Simulation summary

Formula & Space group & System & Method & Remark & Bond length H-Ga (at the defect) [Å] & Net spin moment [μB] \\
\hline
beta-Ga$_{2}$O$_{3}$ & C2/m, no. 12 & complex formed by an O vacancy and a H interstitial defect, charge +1, at a 3-fold site of O, Cs symmetry & r2SCAN meta-GGA & the H fills the vacancy & 1.627 & 0 \\